Within rev-vdW-DF2, BMe3 adsorbed on bare Rh(111) (coverage 1.01 per nm², intact) is found to have a min. d(H–Rh), adsorbate H to surface Rh of 1.85 angstrom.